Calculated properties

| compound | symmetry | case | theory | remark | result |
|---|---|---|---|---|---|
| c-silicon | - | Al_Si center, charge -1, no free-carrier scattering, 1e20 defects/cm³ | HSE06 (partly with r2SCAN force constants) + T-matrix and Boltzmann transport | the same calculation in r2SCAN missed its lab check on dopants that give free carriers | lattice contribution to thermal conductivity at 300 K including boundary scattering with Lb = 20 nm 16.3 W/m-K; lattice contribution to thermal conductivity at 300 K including boundary scattering with Lb = 100 nm 37.7 W/m-K; lattice contribution to thermal conductivity at 300 K including boundary scattering with Lb = 1000 nm 74.1 W/m-K |
| 4H-silicon carbide | P63mc | Sn_C center, 4H polytype, hexagonal (h) C site, neutral, averaged over directions | HSE06 (partly with r2SCAN force constants) + T-matrix and Boltzmann transport | the same calculation in r2SCAN missed its lab check; from a small supercell, whose images affect the defect strongly | lattice thermal conductivity at 300 K for a defect concentration of 1 × 10¹⁷ cm⁻³ 464 W/m-K; κL at 300 K with 1 × 10¹⁸ defects/cm³ 424 W/m-K; lattice thermal conductivity κl (300 K, 1e19 defects/cm³) 318 W/m-K; lattice heat conductivity for 1 × 10²⁰ defects per cubic centimetre at 300 K 149 W/m-K |
| cubic InP | F-43m | erbium at the indium position, neutral, defect concentration 1 × 10²⁰ cm⁻³ | PBEsol (partly with r2SCAN force constants) + T-matrix and Boltzmann transport | the same calculation in r2SCAN missed its lab check | lattice contribution to thermal conductivity at 300 K including boundary scattering with Lb = 20 nm 3.60 W/m-K; lattice contribution to thermal conductivity at 300 K including boundary scattering with Lb = 100 nm 7.38 W/m-K; lattice contribution to thermal conductivity at 300 K including boundary scattering with Lb = 1000 nm 13.0 W/m-K |
| zinc-blende Ge0.5Si0.5 | - | Zn_Si center, ordered model, charge -2, no free-carrier scattering, 1e20 defects/cm³ | r2SCAN + T-matrix and Boltzmann transport | this method missed its lab check on dopants that give free carriers; the real, disordered material conducts heat much less well | lattice thermal conductivity at 300 K with defect scattering from the mass difference only 97.0 W/m-K; lattice thermal conductivity at 300 K with defect scattering from force-constant changes only 75.9 W/m-K |